Simulation summary

Sc4Mg3Zn (P4/mmm) | GGA-PBEsol | formation energy: -0.1 eV per atom
Ag2CdSnSe2S2 (C2) | r²SCAN | formation energy: -0.4 eV per atom
AgIn3As2S2 (P-4m2) | r²SCAN+rVV10 | formation energy: -0.4 eV per atom
Mg2AgIn (Fm-3m) | r²SCAN | formation energy: -0.1 eV per atom
ScMnGe (P-62m) | r²SCAN+rVV10 | formation energy: -0.7 eV per atom
BaCoTeO6 (P312) | r²SCAN | formation energy: -1.7 eV per atom
Ta3Mo (Fm-3m) | r²SCAN | formation energy: -0.1 eV per atom
Rb2Sn2O3 (I213) | r²SCAN+rVV10 | formation energy: -1.6 eV per atom